First-principles data

trigonal Cd2 Hg1 S2 Se1 (P3m1) was studied in PBE+D3 (remark: doubtful: it includes the strain energy of another functional's geometry), where its E_f equals -0.50 eV atom⁻¹. Within HSE06@PBE, the (1 0 0) face of tetragonal HfO2 (7.1 Å thick film) is found to have an E_vac − E_VBM of 6.96 eV. A sheet of WMoSe4 (Pmma) (2 layers) was studied in PBE+D3(BJ), where its me* equals 0.69 m_e. Within DFT (PBEsol), S substituting for N (site 4 of 4) in W3Mo5N8 (P-6m2) (4.17% S) is found to have a DOS within ~0.4 eV of EF of 0.419 states/eV per atom. Within HSE06@PBE, the (1 0 0) face of orthorhombic K1 Rb1 S3 (Cmc2_1) (14.7 Å thick film) is found to have an electron affinity χ of 2.87 eV. A neutral Sb-on-Al antisite (next to 2 P and 2 Sb) in Al4P3Sb (Amm2) (32-atom cell, from the pure elements) was studied in DFT-LDA (remark: doubtful: it includes the strain energy of another functional's geometry), where its ΔEf equals 2.44 eV. Within PBE+D3(BJ), a 2D sheet of monoclinic Hf1 Se4 Zr1 (C2/m) (N = 4 layers) is found to have a cleavage energy Ecl of 0.46 J/m2. The (11-20) face of rhombohedral Al3 C3 Zn1 (R3m) (5.1 Å thick film) was studied in r2SCAN meta-GGA (remark: doubtful: it includes the strain energy of another functional's geometry), where its E_surf equals 1.88 J/m2. The (11-20) surface of InGaNAs (P3m1) (3.7 Å film) was studied in DFT (PBE), where its theoretical energy band gap equals 1.31 eV. Within MS2, wurtzite AlSb (P63mc) (remark: doubtful: it includes the strain energy of another functional's geometry) is found to have an E_f of -0.22 eV atom⁻¹. Measurements on AlSb (F-43m) find a formation enthalpy of -50.2 kJ/mol. The (001) surface of InSc2N3 (Immm) (9.6 Å film) was studied in DFT (PBEsol), where its E_vac − E_VBM equals 3.80 eV. Within r²SCAN+SOC, a neutral Al interstitial (Al_i) in monoclinic Al8 Ca1 Sr1 Zr2 (Cm) (36-atom simulation cell, with respect to the elemental phases) (remark: doubtful: it includes the strain energy of another functional's geometry) is found to have a ΔEf of 3.50 eV.